Computed values

Ta2Ba4O9 (P6_3/m) (under an applied pressure of 4 GPa) was studied in GLLB-SC, where its calculated energy gap equals 7.02 eV.
Nb2Ta3V2C7 (R3m) was studied in PET-OMAD-S (machine-learned potential), where its enthalpy of formation equals -0.60 eV/atom.
Within PBEsol, In2KTlO2 (Cm) (under an applied pressure of 2 GPa) is found to have a calculated energy gap of 0.00 eV.
Within LDA, HfMnIr2Co2Ga2 (P-4m2) is found to have a volume per atom of 13.1 Å³/atom.
Within MACE-MPA-0 (machine-learned potential), Pt2Fe3 (P-3m1) is found to have a softest optical mode frequency at q = 0 (negative if unstable) of 70.39 cm⁻¹.
Mo3NbSe7Te (P3m1) was studied in r2SCAN+D3(BJ), where its lattice parameter a equals 3.371 angstrom, its c equals 26.05 angstrom, its mass density equals 6.874 g/cm^3, its mean NN distance equals 2.561 angstrom, its shortest center-to-vertex distance in the Te coordination polyhedron equals 2.704 angstrom and its distance from tellurium to the furthest atom in its first coordination sphere equals 2.704 angstrom.
Within r2SCAN, Ag3PS4 (Pmn2_1) (applied [001]–[010] shear of +6.75%) is found to have a hole eff. mass (directional harmonic avg.) of 0.965 mₑ, a strain energy of 3.584 meV/atom and a shear component of the stress tensor of 0.784 GPa.
ordered Ge0.5Sn0.5Se0.25Te0.75 (C2/m) was studied in SCAN (remark: doubtful: it includes the strain energy of another functional's geometry), where its enthalpy of formation equals -0.14 eV/atom.
C6H8FNO2 (P4_1) was studied in HSE06+D3, where its calculated energy gap equals 7.02 eV.
Within GLLB-SC, high tridymite (SiO2) (applied [1-100]–[0001] shear of +2.4%) is found to have a CBM effective mass of 0.62 mₑ. Measurements on SiO2 (amorphous) find an electron mass of 0.5 m_e (film, tunnelling effective mass, thermally grown thin oxide, Fowler-Nordheim tunnelling).
Within TPSS, MoWO6 (P4mm) (remark: doubtful: the gap is so narrow that the bands may be inverted) is found to have a CBM effective mass of 0.23 mₑ.
Rh2MnSeO8 (P2/m) (lattice fixed to that of MnRh2TeO8) was studied in r2SCAN, where its electronic DOS in a window of about ±0.4 eV centered on the Fermi energy equals 0.422 states/eV per atom, its spin polarization around the Fermi energy equals 5.03 % and its largest local spin magnetic moment μ_spin equals 2.729 Bohr magnetons.